compound & symmetry & case & functional & effective mass of electrons [m_e] \\
\hline
BiAsO$_4$ & I4$_1$/amd & - & mBJ & 1.33 \\
Rn & P63/mmc & - & r2SCAN+rVV10 & 0.30 \\
Li$_3$PSe$_4$ & I$\bar{4}$2m & - & PBEsol & 1.03 \\
Ag$_2$RaSiS$_4$ & I222 & keeping the RaAg$_2$SiSe$_4$ lattice & HSE06 & 0.29 \\